compound, symmetry, case, method, "n (film, λ = 248 nm)", extinction coefficient k of the film at 248 nm
tetragonal perovskite lead titanium oxide, -, "gap: HSE06, wavelength: 248, period: 100, width: 30, height: 150", "PBEsol with the gap of HSE06, with independent particles", 3.58, 0.84
Sc6ZnTe2 (scandium zinc telluride), "P-62m, #189", "gap: HSE06, wavelength: 248, period: 100, width: 30, height: 225", "r²SCAN, with independent particles", 2.31, 1.98
SnTaS2 (tin tantalum sulfide), "P6_3/mmc, #194", "gap: HSE06, wavelength: 248, period: 100, width: 30, height: 200", "r²SCAN, with independent particles", 2.72, 1.59
MgCd2ZnTe4, I-4, "gap: HSE06, wavelength: 248, period: 100, width: 30, height: 250", "r²SCAN with the gap of HSE06, with independent particles", 3.09, 1.92
Y2Zn17 intermetallic, "R-3m, #166", "gap: HSE06, wavelength: 248, period: 100, width: 30, height: 150", "PBEsol, with independent particles", 0.82, 2.89
Ba3Ir2O9 (barium iridium oxide), "R-3m, #166", "gap: own, wavelength: 248, period: 100, width: 30, height: 150", "r²SCAN, with independent particles", 2.32, 0.90
Ca2MnO4 (dicalcium manganate), "I4/mmm, #139", "gap: own, wavelength: 248, period: 100, width: 30, height: 150", "r²SCAN with the gap of ABINIT's r²SCAN, with independent particles", 2.01, 0.69
Hf3ZrC4, Pm-3m, "gap: HSE06, wavelength: 248, period: 100, width: 30, height: 150", "PBEsol, with independent particles", 2.52, 1.92